Relaxed structures from a DFT study of the Ga vacancy at the P core of the 30° Shockley partial in GaP (F-43m)

They can include metastable forms and reference structures, such as a clean host or a free molecule. Learned potentials proposed many of the starting structures, and made any amorphous part.

The defect in the dipole's cell (Ga287P288, net moment 1 μB), relaxed in r2SCAN:
575
Lattice="20.6184 -18.908 0.9328 19.5518 18.908 -0.8187 0 0 15.4207" pbc="T T T"
P 12.017 9.018 -0.34
Ga 27.629 9.886 -0.275
P 16.521 5.882 -0.174
Ga 25.439 6.705 -0.194
P 18.747 9.037 -0.154
P 25.423 9.065 -0.199
Ga 14.258 9.804 -0.223
P 14.291 12.176 -0.2
P 21.068 2.749 -0.065
Ga 16.561 3.52 -0.104
Ga 23.28 3.545 -0.089
P 23.226 5.905 -0.142
Ga 18.754 6.674 -0.14
Ga 20.978 9.834 -0.147
P 21.001 12.199 -0.112
Ga 16.533 12.961 -0.126
Ga 23.231 13.001 -0.136
P 23.289 15.37 -0.053
Ga 21.179 0.39 0.048
P 16.598 15.325 -0.043
Ga 18.842 16.129 -0.013
P 12.308 -0.457 0.107
Ga 14.494 0.361 0.051
Ga 12.48 -2.796 0.198
Ga 25.837 -2.75 0.234
P 28.174 -6.687 0.392
Ga 10.297 -5.892 0.427
P 10.287 -3.555 0.389
P 30.428 -3.461 0.393
Ga 30.413 -5.858 0.485
P 8.086 -6.676 0.57
Ga 5.976 -2.744 0.749
Ga 32.697 -2.74 0.813
P 6.14 -0.321 1.009
Ga 3.891 0.432 0.973
P 39.626 -0.409 1.073
Ga 37.431 0.4 1.119
P 32.907 -0.377 1.196
P 4.042 2.785 1.16
Ga 6.304 3.498 1.207
P 6.391 5.866 1.338
Ga 33.19 3.631 1.427
P 33.205 5.972 1.467
Ga 8.647 6.621 1.499
P 10.835 2.409 1.633
P 30.969 2.921 1.62
Ga 28.755 6.762 1.608
P 28.746 9.107 1.627
Ga 10.895 9.829 1.561
Ga 13.084 3.372 1.732
P 13.108 5.783 1.658
P 26.559 5.926 1.724
Ga 15.354 6.618 1.737
P 15.369 8.997 1.716
Ga 24.329 9.875 1.737
P 17.714 2.744 1.837
P 24.402 2.757 1.841
Ga 19.937 3.536 1.848
Ga 26.6 3.566 1.774
P 19.888 5.898 1.792
Ga 22.112 6.697 1.784
P 22.104 9.063 1.774
Ga 17.61 9.8 1.768
P 17.641 12.17 1.802
P 24.365 12.248 1.77
Ga 19.877 12.968 1.821
P 28.923 -0.393 1.945
Ga 24.536 0.397 1.944
P 19.934 15.333 1.903
Ga 22.167 16.139 1.887
P 15.615 -0.406 2.003
P 22.329 -0.401 1.974
Ga 10.873 -0.119 2
Ga 17.829 0.387 1.975
Ga 30.977 0.644 2.032
P 18.007 -16.14 2.115
Ga 20.231 -15.338 2.088
P 20.243 -3.541 2.101
Ga 15.758 -2.761 2.113
Ga 22.464 -2.759 2.109
P 20.295 -12.979 2.162
Ga 15.873 -12.169 2.213
Ga 22.525 -12.189 2.175
P 15.874 -9.819 2.234
P 22.553 -9.829 2.201
Ga 24.793 -9.06 2.248
Ga 18.095 -9.037 2.196
P 18.075 -6.682 2.177
P 24.788 -6.694 2.221
Ga 13.614 -5.891 2.24
Ga 20.297 -5.899 2.167
P 13.552 -3.543 2.184
P 26.986 -3.539 2.204
Ga 11.414 -9.017 2.346
Ga 27.025 -5.909 2.292
Ga 29.223 -2.739 2.259
Ga 9.439 -2.374 2.297
P 29.282 -9.897 2.396
P 11.394 -6.662 2.354
P 31.536 -6.69 2.446
Ga 7.045 -5.82 2.518
Ga 33.788 -5.934 2.649
P 7.197 -3.43 2.581
P 33.841 -3.564 2.728
Ga 36.108 -2.788 2.823
P 2.745 -0.395 2.857
P 7.276 0.326 2.944
Ga 0.539 0.408 2.908
P 36.324 -0.423 3.027
Ga 34.15 0.394 3.099
P 7.375 2.607 3.177
P 34.255 2.769 3.314
Ga 32.096 6.751 3.409
Ga 9.741 3.32 3.472
Ga 29.856 3.718 3.545
P 9.742 5.744 3.456
P 29.858 6.037 3.535
P 12.005 8.995 3.511
Ga 11.987 6.599 3.555
Ga 14.247 9.796 3.629
Ga 27.636 9.874 3.572
P 14.321 2.708 3.692
P 27.71 2.78 3.703
Ga 16.559 3.512 3.739
P 16.516 5.874 3.678
P 23.229 5.905 3.709
Ga 18.751 6.668 3.71
Ga 25.441 6.709 3.656
P 18.744 9.032 3.696
P 25.424 9.067 3.653
Ga 20.975 9.83 3.703
P 14.278 12.173 3.655
P 20.998 12.194 3.736
Ga 16.523 12.958 3.729
Ga 23.228 12.997 3.707
P 21.07 2.749 3.783
Ga 23.28 3.544 3.762
P 16.58 15.325 3.818
P 23.292 15.365 3.78
Ga 18.824 16.128 3.841
P 18.994 -0.4 3.894
P 25.613 -0.405 3.909
Ga 14.434 0.36 3.906
Ga 21.2 0.39 3.885
Ga 27.789 0.41 3.852
P 21.322 -16.134 4.012
Ga 23.554 -15.325 4.026
P 16.903 -3.547 4.035
Ga 19.113 -2.757 4.014
P 12.209 -0.458 4.009
Ga 16.917 -15.338 4.06
P 16.964 -12.978 4.126
P 23.633 -12.971 4.107
Ga 19.188 -12.189 4.098
P 19.205 -9.83 4.121
Ga 21.432 -9.045 4.125
P 21.42 -6.686 4.104
Ga 16.956 -5.901 4.103
Ga 23.651 -5.912 4.133
P 23.599 -3.55 4.059
Ga 25.825 -2.761 4.097
Ga 25.883 -12.214 4.173
P 12.541 -9.816 4.241
P 25.918 -9.846 4.191
Ga 14.762 -9.038 4.168
P 14.742 -6.69 4.151
P 28.174 -6.687 4.247
Ga 12.469 -2.787 4.161
Ga 28.164 -9.071 4.295
Ga 10.277 -5.85 4.289
Ga 30.415 -5.869 4.34
P 10.241 -3.475 4.291
P 30.437 -3.474 4.253
P 8.081 -6.68 4.428
Ga 5.984 -2.753 4.497
Ga 32.717 -2.764 4.652
P 6.057 -0.338 4.686
Ga 3.823 0.437 4.798
P 39.582 -0.407 4.929
Ga 30.961 0.643 4.927
P 33.01 -0.412 5.009
Ga 37.381 0.4 4.993
P 4.029 2.784 5.028
Ga 6.286 3.519 5.118
P 6.382 5.883 5.173
Ga 33.194 3.627 5.261
P 33.204 5.968 5.315
Ga 8.644 6.619 5.347
P 30.978 2.907 5.422
Ga 10.895 9.829 5.412
P 10.929 2.633 5.509
P 13.141 5.85 5.517
Ga 28.748 6.762 5.488
P 28.743 9.104 5.489
Ga 13.179 3.477 5.592
Ga 26.589 3.568 5.623
P 19.882 5.89 5.643
P 26.551 5.926 5.579
Ga 15.383 6.651 5.591
Ga 22.104 6.68 5.636
P 15.381 9.02 5.567
P 22.082 9.039 5.627
Ga 17.62 9.81 5.62
Ga 24.302 9.83 5.593
P 24.3 12.186 5.627
P 17.719 2.742 5.683
P 24.392 2.755 5.696
Ga 19.941 3.531 5.699
P 17.645 12.174 5.652
Ga 19.879 12.969 5.671
P 19.934 15.332 5.746
Ga 22.166 16.138 5.73
P 15.668 -0.414 5.806
P 22.306 -0.404 5.835
P 29.02 -0.363 5.759
Ga 17.868 0.386 5.8
Ga 24.502 0.395 5.82
P 17.993 -16.141 5.977
Ga 20.22 -15.338 5.952
P 20.289 -12.978 6.021
Ga 22.52 -12.187 6.038
P 18.075 -6.685 6.032
Ga 20.295 -5.901 6.023
P 13.613 -3.588 6.043
P 20.24 -3.544 5.956
Ga 15.8 -2.767 5.963
Ga 22.459 -2.762 5.965
Ga 11.184 0.318 6.017
Ga 15.872 -12.172 6.066
P 15.873 -9.822 6.088
P 22.551 -9.827 6.059
Ga 24.792 -9.057 6.108
Ga 18.094 -9.04 6.052
P 24.79 -6.69 6.077
Ga 13.633 -5.934 6.092
Ga 27.029 -5.902 6.148
P 26.996 -3.529 6.059
Ga 29.235 -2.714 6.106
P 29.281 -9.898 6.244
Ga 11.423 -9.058 6.178
P 11.417 -6.715 6.164
P 31.533 -6.691 6.303
Ga 9.191 -2.878 6.344
Ga 6.96 -5.929 6.373
P 6.962 -3.577 6.448
Ga 33.781 -5.923 6.509
P 33.822 -3.549 6.602
Ga 36.086 -2.773 6.683
P 2.727 -0.399 6.7
Ga 0.53 0.405 6.746
Ga 7.097 0.428 6.748
P 36.233 -0.402 6.9
Ga 34.027 0.438 7.025
P 7.456 2.75 7.041
P 9.165 -0.599 7.072
P 34.222 2.797 7.183
P 9.767 5.831 7.321
Ga 32.091 6.731 7.267
Ga 9.77 3.446 7.359
Ga 29.868 3.616 7.402
P 29.868 5.968 7.382
Ga 12.011 6.649 7.418
P 12.018 9.03 7.368
Ga 27.622 9.858 7.431
P 14.371 2.729 7.549
P 27.695 2.783 7.549
P 16.532 5.89 7.533
Ga 25.435 6.692 7.517
P 25.413 9.047 7.51
Ga 14.261 9.814 7.483
P 14.287 12.185 7.506
P 21.069 2.746 7.641
Ga 16.594 3.531 7.596
Ga 23.279 3.54 7.621
P 23.221 5.898 7.566
Ga 18.762 6.674 7.566
P 18.742 9.034 7.553
Ga 20.969 9.821 7.561
P 20.976 12.181 7.594
Ga 16.531 12.965 7.58
Ga 23.198 12.971 7.571
P 23.223 15.33 7.647
P 25.653 -0.395 7.74
Ga 14.633 0.381 7.745
Ga 21.19 0.387 7.749
Ga 27.851 0.433 7.663
P 16.588 15.329 7.66
Ga 18.83 16.131 7.69
P 12.48 -0.458 7.828
P 18.985 -0.401 7.754
P 21.317 -16.137 7.869
Ga 16.897 -15.338 7.921
Ga 23.549 -15.33 7.901
P 16.914 -3.551 7.898
P 23.601 -3.546 7.913
Ga 19.12 -2.757 7.874
Ga 25.827 -2.752 7.948
P 16.957 -12.978 7.984
P 23.633 -12.974 7.965
Ga 19.182 -12.189 7.956
Ga 25.886 -12.224 8.037
P 25.919 -9.852 8.046
P 19.203 -9.83 7.978
Ga 14.759 -9.055 8.029
Ga 21.431 -9.044 7.983
P 14.746 -6.705 8.015
P 21.42 -6.684 7.959
Ga 16.958 -5.907 7.96
Ga 23.652 -5.908 7.988
Ga 12.509 -2.821 7.969
P 12.536 -9.831 8.098
Ga 28.165 -9.072 8.148
P 28.173 -6.687 8.101
Ga 10.329 -6.051 8.139
P 10.355 -3.742 8.143
P 30.43 -3.463 8.11
Ga 30.412 -5.857 8.195
P 8.073 -6.709 8.278
Ga 5.88 -2.773 8.411
Ga 32.698 -2.709 8.532
P 5.916 -0.402 8.592
Ga 3.764 0.427 8.671
P 39.593 -0.407 8.771
Ga 37.399 0.4 8.819
P 32.861 -0.355 8.924
P 4.052 2.777 8.882
Ga 6.333 3.524 8.975
P 6.387 5.891 9.047
Ga 33.157 3.619 9.15
P 33.196 5.964 9.184
Ga 8.645 6.647 9.219
P 10.99 2.681 9.342
P 30.947 2.894 9.322
Ga 28.75 6.75 9.323
P 28.743 9.092 9.338
Ga 10.899 9.846 9.271
P 9.222 -0.609 9.357
Ga 13.218 3.514 9.443
P 13.164 5.881 9.369
P 26.554 5.915 9.437
Ga 15.4 6.671 9.447
P 15.388 9.036 9.425
Ga 24.304 9.829 9.449
P 17.731 2.747 9.546
Ga 26.602 3.555 9.498
P 19.887 5.893 9.502
Ga 22.108 6.681 9.496
P 22.084 9.039 9.485
Ga 17.624 9.819 9.478
P 17.639 12.182 9.511
P 24.305 12.184 9.48
Ga 19.871 12.971 9.532
P 28.889 -0.393 9.612
P 24.399 2.752 9.555
Ga 19.948 3.535 9.559
P 19.915 15.332 9.611
Ga 22.14 16.137 9.598
P 15.704 -0.408 9.704
P 22.32 -0.402 9.689
Ga 11.329 0.351 9.691
Ga 17.894 0.391 9.683
Ga 24.526 0.393 9.661
P 17.991 -16.141 9.828
Ga 20.214 -15.338 9.806
P 20.246 -3.542 9.814
Ga 15.804 -2.765 9.82
Ga 22.465 -2.76 9.822
P 20.288 -12.979 9.875
Ga 15.865 -12.179 9.928
Ga 22.52 -12.188 9.895
P 15.873 -9.829 9.948
P 22.549 -9.829 9.915
Ga 18.093 -9.042 9.909
P 18.077 -6.686 9.89
P 24.784 -6.696 9.932
Ga 13.634 -5.933 9.949
Ga 20.297 -5.9 9.88
P 13.61 -3.58 9.896
P 26.977 -3.544 9.914
Ga 30.939 0.635 9.949
Ga 24.79 -9.06 9.963
Ga 27.02 -5.911 10.003
Ga 9.221 -2.9 10.016
Ga 29.205 -2.719 9.958
P 29.284 -9.877 10.105
Ga 11.432 -9.089 10.057
P 11.433 -6.758 10.063
P 31.539 -6.677 10.157
Ga 6.97 -5.93 10.231
P 6.985 -3.582 10.292
Ga 33.791 -5.919 10.359
P 33.845 -3.553 10.44
Ga 36.112 -2.78 10.536
Ga 7.234 0.341 10.486
P 2.683 -0.402 10.574
Ga 0.5 0.408 10.62
P 36.334 -0.419 10.744
Ga 34.146 0.368 10.826
P 7.514 2.687 10.878
P 34.241 2.758 11.03
Ga 32.094 6.743 11.134
Ga 9.801 3.426 11.214
P 9.78 5.822 11.17
P 12.021 9.036 11.224
Ga 29.877 3.713 11.261
P 29.855 6.035 11.251
Ga 12.016 6.653 11.273
Ga 14.263 9.821 11.343
Ga 27.632 9.86 11.289
P 14.366 2.737 11.408
P 27.724 2.767 11.414
P 16.533 5.892 11.39
P 23.228 5.899 11.424
Ga 18.762 6.676 11.423
Ga 25.442 6.699 11.372
P 18.745 9.037 11.409
P 25.419 9.054 11.367
Ga 20.972 9.826 11.416
P 14.287 12.192 11.367
P 20.985 12.187 11.448
Ga 16.531 12.969 11.445
Ga 23.209 12.982 11.423
P 21.071 2.748 11.502
Ga 16.59 3.531 11.454
Ga 23.282 3.54 11.479
P 16.589 15.333 11.533
P 23.251 15.341 11.492
P 19.002 -0.397 11.629
P 25.61 -0.405 11.624
Ga 14.551 0.38 11.596
Ga 21.208 0.391 11.613
Ga 27.799 0.383 11.554
Ga 18.833 16.133 11.562
P 21.317 -16.134 11.721
Ga 23.56 -15.335 11.743
Ga 19.124 -2.755 11.731
P 12.366 -0.428 11.662
Ga 16.897 -15.343 11.774
P 16.96 -12.982 11.841
P 23.636 -12.975 11.819
Ga 19.183 -12.191 11.812
P 19.202 -9.83 11.836
Ga 21.43 -9.045 11.839
P 21.418 -6.686 11.818
Ga 16.961 -5.903 11.817
Ga 23.65 -5.913 11.846
P 23.596 -3.551 11.774
P 16.918 -3.547 11.754
Ga 12.474 -2.786 11.8
Ga 25.821 -2.759 11.808
Ga 25.887 -12.211 11.895
P 25.92 -9.842 11.904
Ga 14.763 -9.048 11.885
P 14.75 -6.701 11.87
P 12.544 -9.826 11.977
Ga 28.167 -9.063 12.01
P 28.178 -6.68 11.957
Ga 10.308 -5.949 11.978
Ga 30.417 -5.848 12.048
P 10.293 -3.613 11.958
P 30.444 -3.453 11.955
P 8.079 -6.699 12.138
Ga 5.918 -2.752 12.266
Ga 32.734 -2.742 12.372
P 6.032 -0.392 12.434
Ga 31.006 0.632 12.438
Ga 3.851 0.406 12.478
P 39.601 -0.406 12.666
Ga 37.399 0.398 12.715
P 4.067 2.766 12.719
P 33.053 -0.414 12.768
Ga 6.346 3.5 12.786
P 6.395 5.875 12.885
Ga 33.183 3.625 12.977
P 33.207 5.969 13.037
P 30.988 2.879 13.135
Ga 8.651 6.628 13.068
Ga 10.898 9.839 13.129
P 10.976 2.672 13.21
P 13.16 5.876 13.226
Ga 28.752 6.764 13.202
P 28.744 9.107 13.209
P 9.098 -0.541 13.279
Ga 13.194 3.506 13.3
Ga 26.603 3.562 13.328
P 26.556 5.923 13.295
Ga 15.395 6.667 13.302
P 15.391 9.033 13.28
P 22.086 9.043 13.341
Ga 17.627 9.819 13.335
Ga 24.306 9.838 13.304
P 24.31 12.195 13.336
P 17.715 2.746 13.408
P 24.402 2.755 13.414
Ga 19.938 3.533 13.418
P 19.883 5.893 13.36
Ga 22.105 6.683 13.35
P 17.653 12.183 13.367
Ga 19.888 12.977 13.388
P 29.073 -0.34 13.456
Ga 17.853 0.389 13.535
Ga 24.518 0.395 13.541
P 19.951 15.34 13.469
Ga 22.188 16.146 13.453
P 15.649 -0.406 13.555
P 22.315 -0.401 13.564
Ga 11.195 0.318 13.574
P 17.994 -16.141 13.686
Ga 20.219 -15.34 13.659
P 20.292 -12.979 13.731
Ga 22.524 -12.188 13.746
Ga 20.295 -5.898 13.738
P 13.602 -3.576 13.715
P 20.24 -3.54 13.677
Ga 15.791 -2.761 13.666
Ga 22.46 -2.76 13.682
Ga 15.871 -12.169 13.781
P 15.873 -9.818 13.808
P 22.554 -9.827 13.769
Ga 24.795 -9.057 13.821
Ga 18.093 -9.036 13.766
P 18.074 -6.681 13.75
P 24.793 -6.689 13.789
Ga 13.626 -5.921 13.793
P 27.002 -3.525 13.766
Ga 29.235 -2.684 13.801
Ga 11.42 -9.039 13.911
P 11.409 -6.695 13.909
Ga 27.031 -5.897 13.857
Ga 9.195 -2.761 13.891
P 29.286 -9.889 13.961
P 31.536 -6.681 14.014
Ga 6.97 -5.906 14.09
Ga 33.787 -5.925 14.224
P 6.99 -3.558 14.163
P 33.835 -3.556 14.314
Ga 36.097 -2.773 14.401
P 2.799 -0.395 14.432
Ga 7.312 0.381 14.402
Ga 0.585 0.403 14.478
P 36.275 -0.406 14.631
Ga 34.081 0.433 14.716
P 7.477 2.726 14.735
P 34.238 2.793 14.889
P 9.772 5.798 15.033
Ga 32.092 6.75 14.981
Ga 9.768 3.394 15.08
Ga 29.887 3.615 15.082
P 29.876 5.97 15.099
Ga 12.003 6.631 15.131
Ga 27.9 0.437 15.35
P 14.332 2.714 15.266
P 27.713 2.786 15.264
P 18.968 -0.397 15.484
P 25.691 -0.391 15.462
P 21.333 -16.136 15.571
Ga 16.908 -15.336 15.631
Ga 23.567 -15.336 15.573
P 16.891 -3.541 15.614
P 23.609 -3.542 15.625
Ga 19.104 -2.754 15.589
P 16.964 -12.976 15.694
P 23.642 -12.979 15.67
Ga 19.187 -12.187 15.665
Ga 25.897 -12.235 15.741
P 19.207 -9.828 15.689
Ga 14.754 -9.034 15.741
Ga 21.434 -9.042 15.692
P 14.731 -6.682 15.729
P 21.424 -6.682 15.671
Ga 16.948 -5.896 15.673
Ga 23.656 -5.905 15.698
P 25.924 -9.859 15.759
P 12.531 -9.807 15.827
Ga 28.166 -9.073 15.862
